DFT results

ReCo3 [P63/mmc] by LDA+SOC (remark: doubtful) -> mean density of states in a window of roughly ±0.2 eV centred on EF 1.231 states/eV per atom
Ag7Ge [Fm-3m] by DFT (LDA) -> mean density of states in a window of roughly ±0.2 eV centred on EF 0.282 states/eV per atom